Computed values

## AlB₃N₂P₂ (#156)
PBE+D3(BJ) results
DOS within ~0.2 eV of EF: 0.228 states/eV per atom

## LuIn₂Bi₂As (#187)
PBE+D3(BJ) results
DOS within ~0.2 eV of EF: 0.064 states/eV per atom

## Ti₂SiGe (#51)
GGA-PBEsol results
DOS within ~0.2 eV of EF: 0.562 states/eV per atom

## K₆CSe (#187)
r²SCAN results
remark: doubtful
DOS within ~0.2 eV of EF: 0.389 states/eV per atom

## TiMo₂S₆, 2D sheet
PW91 results
DOS within ~0.2 eV of EF: 0.263 states/eV per atom

## face-centered cubic elemental ruthenium
SCAN results
DOS within ~0.2 eV of EF: 0.966 states/eV per atom
average vF: 7.385 10⁵ m/s
Hill-averaged shear modulus GH: 207.7 GPa
polycrystalline Young's modulus (Hill): 517.1 GPa
stiffness matrix element C11: 519.5 GPa
stiffness matrix element C12: 246.8 GPa
measured: Ru (P63/mmc): shear modulus 172 GPa, Young's modulus 411.88 GPa

## Ag2Cu3AuSn2 (Pm)
GGA-PBE results
DOS within ~0.2 eV of EF: 0.286 states/eV per atom

## Pb₅Si₃C₂ (#8)
LDA results
DOS within ~0.2 eV of EF: 0.380 states/eV per atom

## Nb₂MoReSeS₇, 2D sheet, +1.5% in-plane biaxial strain
GGA-PBEsol results
DOS within ~0.2 eV of EF: 0.271 states/eV per atom
energy difference ΔE with respect to the unstrained lattice: 6.094 meV atom⁻¹
average in-plane stress σ2D (+ tensile, − compressive): 2.185 N/m

## CuZnS₂ (#26), -2.25% uniaxial deformation along [100]
GGA-PBEsol results
DOS within ~0.2 eV of EF: 0.619 states/eV per atom

## B2 nickel monoaluminide, at 4 GPa
rSCAN results
DOS within ~0.2 eV of EF: 0.387 states/eV per atom
average vF: 7.738 10⁵ m/s

## SnSi₂ (#139)
r²SCAN results
DOS within ~0.2 eV of EF: 0.453 states/eV per atom